{"formula": "Ag2HgSnS4", "sg": "I-42m, tetragonal", "case": "uniaxial [001] strain of +1%, laterally clamped", "xc": "r²SCAN", "remark": "without LO-TO splitting", "highest-frequency Γ mode without LO–TO splitting [cm⁻¹]": 331}
{"formula": "Sr2GeTe2F2", "sg": "P-4m2, tetragonal", "xc": "r²SCAN", "remark": "without LO-TO splitting", "highest-frequency Γ mode without LO–TO splitting [cm⁻¹]": 270}
{"formula": "C15 NbCr2", "sg": "Fd-3m, cubic", "xc": "LDA", "remark": "without LO-TO splitting", "highest-frequency Γ mode without LO–TO splitting [cm⁻¹]": 430}
{"formula": "RhGe2", "sg": "Fm-3m, cubic", "case": "fixed RhSn2 cell", "xc": "PET-OMAD-S (machine-learned potential)", "remark": "without LO-TO splitting", "highest-frequency Γ mode without LO–TO splitting [cm⁻¹]": 102}
{"formula": "Sr2ZnO3", "sg": "Imm2, orthorhombic", "xc": "PBEsol", "remark": "without LO-TO splitting", "highest-frequency Γ mode without LO–TO splitting [cm⁻¹]": 522}
{"formula": "Cr4N", "sg": "Cmmm, orthorhombic", "xc": "PBEsol", "remark": "doubtful: it relaxed to a cell whose proportions differ from the given one's by over 8%; without LO-TO splitting", "highest-frequency Γ mode without LO–TO splitting [cm⁻¹]": 659}
{"formula": "Cr3Ge", "sg": "Pm-3n", "case": "-1.5% biaxial strain in the (111) plane", "xc": "PBEsol", "remark": "without LO-TO splitting", "highest-frequency Γ mode without LO–TO splitting [cm⁻¹]": 343}
{"formula": "SiGe7", "sg": "P-4m2, tetragonal", "case": "at 2 GPa", "xc": "PBEsol", "remark": "without LO-TO splitting", "highest-frequency Γ mode without LO–TO splitting [cm⁻¹]": 402}
{"formula": "NiMn", "sg": "R-3m, rhombohedral", "xc": "MEAM (force field)", "remark": "without LO-TO splitting", "highest-frequency Γ mode without LO–TO splitting [cm⁻¹]": 272}
{"formula": "CsPbInCl6", "sg": "P312, trigonal", "case": "uniaxial strain ∥ [11-20]: -2.4%", "xc": "HSE06", "remark": "without LO-TO splitting", "highest-frequency Γ mode without LO–TO splitting [cm⁻¹]": 262}
{"formula": "YAu2Tl", "sg": "Fm-3m", "xc": "HSE06", "remark": "without LO-TO splitting", "highest-frequency Γ mode without LO–TO splitting [cm⁻¹]": 130}
{"formula": "AlPd3", "sg": "Pm-3m, cubic", "xc": "HISS", "remark": "without LO-TO splitting", "highest-frequency Γ mode without LO–TO splitting [cm⁻¹]": 231}
{"formula": "NiSi2", "sg": "Fm-3m", "xc": "optB88-vdW", "remark": "without LO-TO splitting", "highest-frequency Γ mode without LO–TO splitting [cm⁻¹]": 300}
{"formula": "ZrPtNi4", "sg": "F-43m", "case": "at 2.5 GPa", "xc": "EAM (force field)", "remark": "without LO-TO splitting", "highest-frequency Γ mode without LO–TO splitting [cm⁻¹]": 423}
{"formula": "In7AlAs8", "sg": "R3m, rhombohedral", "xc": "r²SCAN", "remark": "without LO-TO splitting", "highest-frequency Γ mode without LO–TO splitting [cm⁻¹]": 360}
{"formula": "CsCdGaCl6", "sg": "P312, trigonal", "xc": "PBEsol", "remark": "without LO-TO splitting", "highest-frequency Γ mode without LO–TO splitting [cm⁻¹]": 272}
{"formula": "Y2IrSi", "sg": "Amm2", "case": "-1% uniaxial strain along [001]", "xc": "PBEsol", "remark": "without LO-TO splitting", "highest-frequency Γ mode without LO–TO splitting [cm⁻¹]": 331}
{"formula": "LiOsF6", "sg": "P312, trigonal", "xc": "MACE-MPA-0 (machine-learned potential)", "remark": "without LO-TO splitting", "highest-frequency Γ mode without LO–TO splitting [cm⁻¹]": 636}
{"formula": "Ag2InBiCl6", "sg": "R3", "case": "on the lattice of Na2InBiCl6", "xc": "PBEsol", "remark": "without LO-TO splitting", "highest-frequency Γ mode without LO–TO splitting [cm⁻¹]": 245}
{"formula": "WIrO4", "sg": "Cmmm, orthorhombic", "xc": "CHGNet 0.3.0 (machine-learned potential)", "remark": "doubtful: it relaxed to a cell whose proportions differ from the given one's by over 8%; without LO-TO splitting", "highest-frequency Γ mode without LO–TO splitting [cm⁻¹]": 567}
{"formula": "Pb2SeTe", "sg": "Pmm2, orthorhombic", "case": "uniaxial strain ∥ [010]: +2.4%", "xc": "LDA", "remark": "without LO-TO splitting", "highest-frequency Γ mode without LO–TO splitting [cm⁻¹]": 93}
{"formula": "Sr2Co2GaGe", "sg": "P4mm, tetragonal", "xc": "PBEsol", "remark": "without LO-TO splitting", "highest-frequency Γ mode without LO–TO splitting [cm⁻¹]": 278}
{"formula": "EuY2O4I", "sg": "P4/mmm, tetragonal", "xc": "MACE-MPA-0 (machine-learned potential)", "remark": "without LO-TO splitting", "highest-frequency Γ mode without LO–TO splitting [cm⁻¹]": 483}
{"formula": "TlSrFCl2", "sg": "P21/m", "case": "on the lattice of TlCdFCl2", "xc": "r2SCAN+rVV10", "remark": "without LO-TO splitting", "highest-frequency Γ mode without LO–TO splitting [cm⁻¹]": 391}